We ran PBEsol on CrBiSe2 [R-3m, No. 166] (on the lattice of CrBiS2) and found that its net magnetic moment μ is 0.00 μB per atom.

When barium metasilicate [Pm-3m, No. 221] (on the lattice of SrSiO3) is calculated with PBEsol, the computed E_g^dir is 2.823 eV.

When FeNi9Zn2 [P4/mmm, No. 123] (-3% biaxial strain in the (001) plane) is calculated with GAM, the DOS near E_F (about ±0.4 eV) is 0.989 states/eV per atom, the spin polarization near the Fermi level is -55.83 % and the largest local magnetic moment (spin contribution) is 2.972 μB.

We ran vdW-DF2 on Sc5Ni4Ga [P4/mmm] and found that its atomic volume is 17.3 Å^3/atom.